According to r2SCAN, Ba$_2$Pd$_6$Sb (space group C2/m) has a resistivity–mean free path product along the worst axis of 27.1 ×10⁻¹⁶ Ω m².

According to r²SCAN+rVV10, InNb$_3$Te$_3$ (space group P2$_1$/m) has a resistivity–mean free path product along the worst axis of 120 ×10⁻¹⁶ Ω m².